Calculated properties

- ScTaO₄ (scandium tantalate) (space group #115): SevenNet-l3i5+D3(BJ) (machine-learned potential) lowest zone-center optical phonon frequency (negative if imaginary) -137.2 cm⁻¹